First-principles data

C on Si's site near the interface of SiO2 on 4H-SiC(11-20), 2.1 Å into the amorphous SiO2 from interface 2, at a site bonded to 4 O | HISS (remark: one site in one model; includes a wider rearrangement of the stack; its rebonding leaves an atom further out short of a bond; involves a charge that breaks a bond of the interface's own; not converged with the cell's size; its depth differs with its charge; the same calculation in HSE06 missed its lab check) | transition level above valence band of 4H-SiC (-1/-2): 2.73 eV